Simulation summary

Calculations on the conversion of surface-bound MoO2Cl2 and SiH3 into surface-bound MoO2Cl and SiH3Cl on Mo(111) with RPBE//rev-vdW-DF2 (remark: this method puts whole depositions too far uphill) yield a reaction energy with each species adsorbed separately of 1.18 eV.